ScTaFe4 (F-43m), Hf substituting for Ta, 1 in 4 by HISS → density of states within about 0.4 eV of the Fermi level 0.268 states/eV per atom, spin polarisation near the Fermi level 54.59 %, largest spin moment on one atom 3.000 μB